| Compound | System | Functional | Remark | Result |
|---|---|---|---|---|
| CH2CH2OH on Ir(111) with 7.8 preadsorbed CO per nm² | in-plane cell area 1.03 nm² | rev-vdW-DF2 | the layer rearranges into a higher form than its reference, and a lower one may exist | net Bader charge on the adsorbate -0.03 e; work function change on adsorption -0.56 eV; highest harmonic wavenumber of the adsorbate 3587 cm-1 |
| transition state of the gas-phase oxidative addition Rh(EtCp) + H2O → RhH(EtCp)(OH) | singlet reaction channel | ωB97X-D3(BJ) | - | magnitude of the imaginary frequency 1204 cm-1; total Hirshfeld charge on the first reactant's atoms 0.17 e |